formula & symmetry & system & method & remark & electron effective mass [mₑ] \\
\hline
Ga2Al4P5As & P3m1 & - & PBEsol & - & 0.34 \\
Li4CuBr5 & R3m & +2% [11-20] uniaxial strain & AM05 & - & 0.36 \\
Cs2TlCl5 & I4mm & +0.75% uniaxial strain along [110] & WC & - & 0.73 \\
C7H7NO3S & P-1 & - & r²SCAN+D3(BJ) & doubtful & 2.73 \\
AgCd2GaS4 & Pmn2_1 & (001)-plane biaxial strain: -3% & PBEsol & - & 0.13 \\
Zn4S2SeTe & Pm & (001)-plane biaxial strain: -1.6% & r²SCAN & - & 0.19 \\
CdHg2Zn2S5 & C222_1 & - & PBEsol & - & 0.07 \\
Cs2HI & P4/mbm & - & r²SCAN & - & 0.67 \\
orthorhombic Sr2Ge & Pnma & - & MS2 & - & 0.24 \\
C20H17ClN2O4 & P1 & at p = 8 GPa & r²SCAN+D3(BJ) & doubtful & 3.20 \\
InAl2B2Sb4As & Imm2 & - & PBEsol & doubtful: the gap is so narrow that the bands may be inverted & 0.18 \\
scheelite-type LuVO4 & I41/a & +1.6% biaxial strain in the (001) plane & PBEsol & - & 2.10 \\
CsRbBr2Cl4 & R-3m & - & r²SCAN+rVV10 & - & 1.06 \\
GdInS2 & R-3m & - & PBEsol & - & 3.29 \\
LaFI2 & R3m & - & HSE06+D3 & doubtful: two programs disagree under rev-vdW-DF2 & 0.84 \\
HgAt2 & I-42d & - & r²SCAN & - & 0.18 \\
K3AuS2 & R32 & - & LDA & - & 0.52 \\
dry ice (CO2) & - & - & HSEsol & - & 0.71 \\
K2SnHfSe4 & Imma & - & r²SCAN & doubtful & 0.58 \\
Ba5TaSb3O15 & P3m1 & cell parameters taken from Sr5TaSb3O15 & r²SCAN & - & 0.48 \\
Ge4SSe2Te & Pm & - & LDA & - & 0.26 \\
CH4N2O & P2_12_12 & at p = 0.5 GPa & HSE06+D3 & doubtful: it relaxed to a cell whose proportions differ from the given one's by over 8% & 1.02 \\
Na2CdBr4 & Cmmm & uniaxial strain ∥ [001]: -2.25%, transverse dimensions constant & r²SCAN & - & 0.39 \\
AuAsSe4 & C2/c & - & PBEsol & - & 0.53 \\
SrZrF6 & Fm-3m & on the lattice of SrTiF6 & r²SCAN & doubtful & 2.87 \\
SiCl2F3I & Cmce & at 0.5 GPa & N12 & - & 1.79 \\
C5FeO5 & C2/c & at 2 GPa & r²SCAN+rVV10 & - & 3.44 \\
SrS3 & Aea2 & (001)-plane biaxial strain: -2.4% & vdW-DF3-opt1 & - & 0.71 \\
GeTeF6 & R-3 & at p = 5 GPa & PBEsol & - & 0.85 \\
beta-SnSe & - & (001) biaxial strain, ε_∥ = +3%, ε_⊥ = 0 & AK13 & - & 0.28 \\
LaTaO4 & Cmc21 & - & r²SCAN+rVV10 & - & 1.51 \\
C6H11AuCl2S3 & P212121 & +2% uniaxial strain along [001] & BEEF-vdW & - & 2.93 \\